When Dy-substituted wurtzite GaN (4.17% cation-site substitution) (unstressed, one Ga46Dy2N48 SQS, +P to −P along the lowest unconstrained path located, 48 f.u. switched) is calculated with r2SCAN (remark: not checked against measurements), the polarization switching barrier is 105.7 meV per formula unit.

When an O atom (of a hydroxyl; neighbours Zn at 2.00 Å (which has 4 O), Zn at 2.05 Å (4 O), Zn at 2.34 Å (5 O); H at 0.981 Å; 0.98 Å from the defect) at interstitial H (charge +1; as a hydroxyl; nearest metals Zn at 2.3 Å, Zn at 2.4 Å, Ga at 2.6 Å, Zn at 2.7 Å and Zn at 3.1 Å) in amorphous Ga-Zn oxide (Ga:Zn = 1:2) is calculated with r2SCAN with half a core hole (remark: such values missed their lab check; a learned potential made the glass; includes a lasting rearrangement of the glass), the O K-edge XAS onset shift vs. the same atom in the defect-free structure is 1.47 eV and the ΔE_centroid (O K-edge XAS, relative to the same atom without the defect) is 1.13 eV.

When the reaction CHC* + O* → C2* + OH* on the Rh(100) surface is calculated with r2SCAN+rVV10//rev-vdW-DF2 (remark: the same calculation in rev-vdW-DF2 missed its lab check), the activation energy E_a (reference: reactants adsorbed separately) is 1.28 eV.

When hydrolytic cleavage of the silicon–oxygen bond of the SiO2 model compound Si(OH)2F-OSi(OH)3 by H2O in an aqueous medium (no added explicit waters, c(etchant) = 1 mol dm⁻³, via an associative pathway) is calculated with ωB97M-V/SMD//B3LYP-D4 (remark: this method missed its lab check), the gas-phase electronic contribution to ΔG‡ at 25 °C is 104.8 kJ/mol, the continuum solvation contribution to the Gibbs energy of activation at 25 °C is -16.4 kJ/mol, the ΔZPE term of the free-energy barrier ΔG‡ at 25 °C is 11.1 kJ/mol, the thermal correction to ΔH‡ at 25 °C (ZPE not included) is -5.5 kJ/mol and the entropic component of the activation free energy (−TΔS, 25 °C) is 33.3 kJ/mol.

We ran r2SCAN ΔSCF on an In atom (neighbours O at 2.07, 2.15, 2.19, 2.29 and 2.32 Å; H at 1.86 Å; nearest metal In at 3.13 Å; 1.86 Å from the defect) at an O vacancy with one H 3.2 Å away (charge -1; as H on metal; the missing O was bonded to 4 In; the metals nearest to the vacant site are In at 1.8 Å, In at 1.8 Å, In at 2.4 Å, In at 3.8 Å and In at 3.8 Å) in amorphous In-Ga oxide (In:Ga = 3:1) (remark: not checked against measurements; a learned potential made the glass; metals trap two of the electrons, and in HSE06 such forms are almost never as stable as charge +1; without the cell's charged background, about 0.2 eV higher per unit of positive charge) and found that its ΔE_B(In 3d) with respect to the pristine-film In average is -0.42 eV.

We ran r2SCAN+rVV10 on t-phase ZrO2 (P42/nmc) with 18.8% Pr (cation-site basis) and 4.69% compensating O vacancies (O-site basis) (zero pressure, one Zr26Pr6O61 SQS) (remark: not checked against measurements; the tetragonal cell is distorted, and is tetragonal only on average; nearer to cubic than to tetragonal) and found that its direction-averaged optical permittivity is 4.92.

When a calcium dopant on a gallium site in hexagonal gallium nitride (charge +1, spin 1, about Cs symmetry, nucleus: Ga with 4 N at 1.93 to 1.95 Å, 4.68 Å from the atom with the most spin, mean of 2 alike) is calculated with HSE06 (remark: the sign means little, as η is near 1), the ⁶⁹Ga quadrupole coupling constant is 5.24 MHz and the asymmetry parameter of the electric-field-gradient (EFG) tensor is 1.

We ran PBEsol on rescaled r2SCAN geometries on a self-supporting film (orientation (101), thickness 0.75 nm) of copper dialuminide (CuAl2) (No. 140) (12 atomic layers, Al termination top and bottom, bulk-truncated d_12(Al–Cu) = 0.34 Å, ordered O adatoms (4.3 nm⁻²) on the top face only, 300 K, I ∥ [010]) (remark: not checked against measurements) and found that its ballistic-limit G/W (chemical potential shift Δμ = -0.2 eV) is 4.85 G₀/nm, its ballistic-limit G/W (chemical potential shift Δμ = -0.1 eV) is 4.39 G₀/nm, its ballistic-limit G/W (chemical potential shift Δμ = +0.1 eV) is 4.57 G₀/nm and its ballistic-limit G/W (chemical potential shift Δμ = +0.2 eV) is 5.24 G₀/nm.

We ran r2SCAN+rVV10 on rescaled rev-vdW-DF2 geometries on one Zn dopant at a first-layer Ru lattice site of the Ru(10-11) slab (remark: the same calculation in rev-vdW-DF2 missed its lab check on pure metals) and found that its E_f(Zn_Ru) with respect to solid Zn and Ru is -0.96 eV and its E_seg (vs. equivalent site 4.4 Å deep, negative when this site is preferred) is -1.39 eV.

We ran HSE06 on a nitrogen dopant on a phosphorus site adjacent to a silicon dopant on a gallium site in zinc blende gallium phosphide (charge 0, spin 1/2, about Cs symmetry, nucleus: Ga with 1 N at 2.14 Å and 3 P at 2.39 to 2.40 Å, 3.32 Å from the atom with the most spin, mean of 2 alike) (remark: probably depends on the cell's size; the isotropic part lacks core polarization) and found that its A_iso(⁶⁹Ga) is 515 MHz and its b(⁶⁹Ga) (axial hf term, A∥ = a + 2b) is 10.4 MHz.

We ran rev-vdW-DF2 on the band of the C-H stretch of CH3 bonded to Mo and Si (the 2nd highest in wavenumber of 3 such; one mode per cell) at the reacting site after the step SiHMe3 → SiMe3* + H* on bare (110)-oriented Mo (simulation cell of 1.1 nm²) (remark: the product may have lower forms) and found that its mean length of the bonds involved in the stretch is 1.135 angstrom.

When Mo migration by the vacancy mechanism in HfC (Fm-3m) (on Hf's site, paired with a vacancy of Hf) is calculated with r2SCAN (remark: not checked against measurements; a lower path may be missing; activation energies built on it missed their lab check), the barrier to long-range 3D migration is 5.77 eV and the highest saddle-point energy for solute jumps, relative to the most stable solute–vacancy pair is 5.77 eV.